Simulation summary

r2SCANh gives Lu8Bi7SbO32 [C2, #5] a mass density of 9.76 g/cm^3 and an energy relative to the most stable decomposition products of 11 meV atom⁻¹.